Calculated properties

With PBE, we obtain for Sr2HfSnO6 in P4/mmm a calculated electronic band gap of 2.72 eV.
Calculations on Li2CdSiO4 in C2221 with PBEsol (remark: doubtful) yield a hole eff. mass (directional harmonic avg.) of 2.669 m0.
With r2SCAN+rVV10, we obtain for InBi₂SbSe₆ in R3m, #160 a hole eff. mass (directional harmonic avg.) of 0.338 m0.
With r²SCAN, we obtain for a sheet of NbSSe a D(E) averaged from about 0.2 eV below to about 0.2 eV above EF of 0.866 states/eV per atom.
With PBE, we obtain for ordered Ge₁.₅Si₁.₅N₄ in Pm, #6 (-3% biaxial strain in the (001) plane, other dimensions held) a calculated electronic band gap of 3.58 eV.
Calculations on ordered PtSSe₀.₅Te₀.₅ in Cm, #8 (-1% uniaxial strain along [100]) with LDA yield a unit-cell edge length a of 11.33 Å, a cell length b of 3.738 Å, a c-axis length of 6.441 Å, a calculated density of 9.641 g/cc, an avg. NN distance rNN of 2.450 Å and a min. Te–1NN distance of 2.626 Å.
With HSE06@PBE, we obtain for MoLaCsO₅ in P4/nmm, #129 a calculated Eg (direct) of 4.995 eV.
Calculations on AlScYLaO₆ in R3, #146 (+2.4% biaxial strain in the (10-10) plane, other dimensions held) with r²SCAN (remark: doubtful) yield a hole eff. mass (directional harmonic avg.) of 1.761 m0.
Calculations on ordered Ge₀.₅Si₀.₅O₂ in Cmmm, #65 with LDA (remark: doubtful: it includes the strain energy of another functional's geometry) yield an energy relative to the P4̄21m ordering of 4.806 meV per atom.
Calculations on ε-FeSi in P2₁3, #198 (-0.8% biaxial strain in the (001) plane) with SevenNet-l3i5 (machine-learned potential) yield an E_strained − E_unstrained of 0.976 meV per atom and an average in-plane stress (tensile positive) of -1.772 GPa.
With PBE, we obtain for PdK₂C₂ in P3̄m1, #164 (-2.25% biaxial strain in the (10-10) plane) an atomic volume of 24.3 A^3/atom.
Calculations on TiTlCsCl₆ in P3m1, #156 with r²SCAN yield a conduction-band effective mass of 2.44 m0.